{"compound": "HgCaC4N4S4", "space_group": "I-4, No. 82", "method": "optB88-vdW", "lowest optical phonon at the zone centre (negative if imaginary) [cm⁻¹]": -73.83}
{"compound": "LaPdMnGe2", "space_group": "I-4m2, No. 119", "system": "at 20 GPa", "method": "DFT-LDA", "net moment [μB per atom]": 0.00}
{"compound": "Rb4KAgTe2H2", "space_group": "I4/mmm, No. 139", "method": "GGA-PBEsol", "computed band gap [eV]": 0.68}
{"compound": "CaHfAu2", "space_group": "P4/mmm, No. 123", "method": "PET-OMat-S (machine-learned potential)", "elastic constant C44 [GPa]": 27.52, "Poisson's ratio (Hill average)": 0.337, "longitudinal speed of sound in a polycrystal [km/s]": 3.063, "transverse speed of sound in a polycrystal [km/s]": 1.518, "elastic Debye temperature [K]": 180.9}
{"compound": "NiSn2", "space_group": "Pnnm, No. 58", "method": "GGA-PBEsol", "volume [Å³ per atom]": 20.5}
{"compound": "Pb3MgSe4", "space_group": "P4/mmm, No. 123", "method": "PET-OMat-S (machine-learned potential)", "energy of formation [eV per atom]": -0.67}
{"compound": "Al2NP", "space_group": "R3m, No. 160", "system": "-4.5% biaxial strain in the (0001) plane, other dimensions held", "method": "HSE", "computed band gap [eV]": 0.00}
{"compound": "Sn4CO", "space_group": "P2/m, No. 10", "method": "r²SCAN", "elastic Debye temperature [K]": 144.3}
{"compound": "Li2AcAlTeSe2S", "space_group": "P1, No. 1", "method": "GGA-PBEsol", "volume [Å³ per atom]": 23.6}
{"compound": "FePdCu2", "space_group": "P4mm, No. 99", "method": "DFT-LDA", "computed band gap [eV]": 0.00}
{"compound": "NiCo2SiGe", "space_group": "P-6m2", "system": "at 6 GPa", "method": "revTPSS", "volume [Å³ per atom]": 11.6}
{"compound": "TiRh3", "space_group": "Pm-3m", "method": "DFT-LDA", "density of states within about 0.2 eV of the Fermi level [states/eV per atom]": 0.957, "mean Fermi velocity [10⁵ m/s]": 3.968}
{"compound": "CoVO3", "space_group": "Cmcm, No. 63", "method": "GGA-PBEsol", "remark": "doubtful", "volume [Å³ per atom]": 13.3}
{"compound": "Cd3ZnTe3S", "space_group": "Pmm2, No. 25", "method": "GGA-PBEsol", "bulk modulus [GPa]": 46}
{"compound": "MgScRh4", "space_group": "F-43m", "method": "PBEsol+DMFT", "largest lasting moment of a d shell in the paramagnet [μB]": 0.075, "largest instantaneous moment of a d shell [μB]": 1.217, "mass enhancement of the quasiparticles": 1.170}
{"compound": "SbAs3N4O4", "space_group": "P1, No. 1", "method": "DFT-LDA", "energy of formation [eV per atom]": -0.19}